DFT results

| compound | space group | method | formation energy from the elements [eV per atom] |
|---|---|---|---|
| orthorhombic LaAgSi2 | Cmcm | r2SCAN | -0.58 |